First-principles data

When the reaction O-H* + Hf(NMe2)4 → O-Hf(NMe2)3* + HNMe2 (Hf(NMe2)4 = tetrakis(dimethylamido)hafnium) at a full inhibitor layer of CF3C2H4SH (bound by CF3C2H4SH + OH* → C3H4SF3* + H2O; 3.3 per nm²) on amorphous HfO2 with 6.7 OH/nm² (1.19 nm² cell, gas at 10 Pa) is calculated with transition-state theory on HSE06-D3(BJ)//r2SCAN+rVV10 (remark: not checked against measurements; an unconfirmed saddle; one patch of a glass that a learned potential made; the separated products may be too high; with estimated vibrations), the log10 of the net rate per site in s⁻¹ at 150 °C, for this reaction in the absence of competing ones is -10.0, the log10 of the net rate per site in s⁻¹ at 250 °C, for this reaction in the absence of competing ones is -9.6 and the log10 of the net rate per site in s⁻¹ at 350 °C, for this reaction in the absence of competing ones is -9.4.